BaBeSbH (P3m1) / HSE06 / computed smallest valence-to-conduction band gap at the same k-point: 2.688 eV
BaF6Pb2 (Immm, No. 71) / r²SCAN+rVV10 / computed smallest valence-to-conduction band gap at the same k-point: 5.238 eV